DFT (r2SCAN) predicts that a Zn atom (bonded to 4 O; 2.79 Å from the defect) at interstitial H (charge -1; as H on metal; nearest metals In at 1.8 Å, Zn at 1.8 Å, Zn at 2.8 Å, Zn at 2.9 Å and Zn at 3.0 Å) in amorphous InZnO_x (In/Zn = 1/5) (remark: not checked against measurements; a learned potential made the glass; usually not the lowest form at this charge; without the cell's charged background, about 0.2 eV higher per unit of positive charge; with the core hole its sign may differ) has a Zn 1s XPS binding energy shift (initial-state approximation) referenced to the mean of all Zn sites in the defect-free film of -0.17 eV and an initial-state chemical shift of the Zn 1s XPS binding energy from the same atom's defect-free value of -0.01 eV.